At the DFT-r2SCAN level, SnAgCaSbO6 in R-3, No. 148 shows a mean atomic volume of 14 Å3/atom. At the r2SCAN+rVV10 level, Ta3Sr2Cs3O10 in P21/m, No. 11 shows a mean atomic volume of 23 Å3/atom. At the r2SCAN+rVV10 level, 2H-NbLiSe2 in P63/mmc, No. 194 shows a mean atomic volume of 18 Å3/atom. According to DFT-r2SCAN, Fe5TiSi2 in P4/mmm, No. 123 has a mean atomic volume of 11 Å3/atom.